1. CuAgAl2Te4 (Aem2, #39): DFT (LDA) formation energy -0.19 eV atom⁻¹